{"compound": "O-site N dopant in amorphous InGaZnO (In/Ga/Zn = 3/1/2)", "system": "in place of an O atom that had three In neighbors at 2.03, 2.05 and 2.08 Å, Fermi level at the bottom of the conduction band, with 1/2 N2 and 1/2 O2 as references", "method": "HISS", "remark": "a learned potential made the glass; not checked against measurements, and a related check on crystals missed; a single hole may be bound too weakly; one site in one model", "defect formation energy E^f[X^q] for q = 0 [eV]": 4.73}
{"compound": "a vacancy of O at the 180° domain wall on (100) in polar orthorhombic (Pca21) ZrO2", "system": "with the tetragonal pattern reversed and the polar layers in register, charge 0, defect at (0.25, 0.75, 0.25) of the non-polar parent's cell, 3-fold O site, one defect per 51 Å² of wall, wall moving with oxygen crossing the cation plane", "method": "LDA on r2SCAN+rVV10 geometries", "remark": "not checked against measurements; the wall slides freely from some places", "maximum cumulative energy rise as the domain wall passes the defect, easier direction [eV]": 0.445, "maximum cumulative energy rise as the domain wall passes the defect, harder direction [eV]": 0.479}